monoclinic HfO2 (-111) surface, originally unterminated, in which S replaces O at 3.1 per square nanometre, recoil ejection of S from the surface, single recoil event of 7.964 eV, outermost S knocked outward at 0° to the surface normal, 2 S-Hf bonds to the substrate, 1.31 nm² supercell at 0 K; r²SCAN molecular dynamics; peak pull-back force F_max(S): 4.10 eV/Å; height gained by the sulfur atom at the force maximum: 0.80 Å; zenith angle of the direction of travel as the ejected S clears the surface: 25 deg; kinetic energy of the outgoing sulfur atom transverse to the surface normal as it comes free: 0.16 eV; lattice kinetic energy as the departing S atom clears the slab: 0.21 eV; maximum atomic displacement in the slab as the S atom clears the surface: 0.42 Å